Calculated properties

formula & case & functional & remark & transition level above valence band of 4H-SiC (+2/+1) [eV] \\
\hline
C dangling bond (backed by three Si) with added NH2 near the interface of SiO2 on the polar faces of 4H-SiC & 0.9 Å into the 4H-SiC from its (000-1) carbon-face interface with SiO$_{2}$ (interface 2) & r²SCAN & one site in one model; one charge is only metastable; a lower structure may be missing; the same calculation in HSE06 missed its lab check & -0.26 \\